| compound | symmetry | case | theory | WF [eV] |
|---|---|---|---|---|
| Ru2Co3Al5 | P4/mmm | (110) facet, 8.2 Å slab | r2SCAN meta-GGA | 4.76 |
| Ba2Pd6GeAs | R-3m | (11-20) facet, 6.7 Å slab | r2SCAN meta-GGA | 3.80 |
| Ti5Ni3 | P4/mmm | (110) facet, 4.2 Å slab | r2SCAN meta-GGA | 3.92 |
| Pd2AgSb | Fm-3m | (110) facet, 4.6 Å slab | HSE06 hybrid DFT | 4.38 |